Simulation summary

| Compound | System | Method | Remark | E_mix (reference: SnPtS2Se2 and SnZrS2Se2 sheets of the same type) [meV atom⁻¹] |
|---|---|---|---|---|
| Sn2ZrPtS4Se4 | 2D form | LDA | doubtful: it includes the strain energy of another functional's geometry | 35.03 |